At the r²SCAN level, a Zn atom (bonded to 5 O; 3.78 Å from the defect) at an O vacancy holding two H (charge 0; as two H on metals; the missing O was bonded to 2 In and 1 Ga; nearest metals In at 2.0 Å, Ga at 2.0 Å, In at 2.9 Å, Ga at 3.6 Å and Ga at 3.9 Å) in amorphous InGaZnO4 (a-InGaZnO4) (remark: such values missed their lab check; a learned potential made the glass; includes a lasting rearrangement of the glass) shows a C_Q(⁶⁷Zn) of 18.5 MHz and an asymmetry ηQ of the quadrupole coupling tensor of 0.40.
According to LAK on r²SCAN geometries, a Zn atom (bonded to 4 O; 3.73 Å from the defect) at interstitial H (charge -1; as a hydroxyl; nearest metals Zn at 2.2 Å, Zn at 2.3 Å, In at 2.5 Å, In at 2.6 Å and In at 2.6 Å) in amorphous In-Zn mixed oxide with a molar In-to-Zn ratio of 1:3 (remark: such values missed their lab check; a learned potential made the glass; it may ionize in a larger cell; metals trap two of the electrons, and in HSE06 such forms are almost never as stable as charge +1; includes a lasting rearrangement of the glass) has a C_Q(⁶⁷Zn) of 20.8 MHz.